According to HSE06-D3(BJ)//r2SCAN+rVV10, the etch step (*O)SiF3 + HF(g) → *OH + SiF4(g) (HF breaking the last Si-O back bond; once the site has reacted with 2 HF) on amorphous SiO2 with 4.1 F per nm² (at the Si that starts bonded to F at 1.56, F at 1.57, F at 1.57 and O at 1.60 Å, whose 1.60 Å bond breaks, 1.45 nm² cell) (remark: one edge is a state of the slab's back; one patch of a glass that a learned potential made; one site of one small amorphous model; the surface is metastable, as it has a lower form) has a calculated gap of the thin slab with its surface states (before the step) of 7.71 eV, a highest occupied level of the slab (before the step, relative to vacuum) of -9.67 eV, a lowest unoccupied level of the slab (before the step, relative to vacuum) of -1.96 eV, a calculated gap of the thin slab with its surface states (at the transition state) of 7.68 eV, a calculated gap of the thin slab with its surface states (after the step, with any gaseous product gone) of 7.61 eV and a highest occupied level of the slab (after the step, with any gaseous product gone, relative to vacuum) of -9.43 eV.